DFT results

Calculations on Sr2LaTaO6 (C2/m) with HSE yield a volume of 15.1 Å³/atom.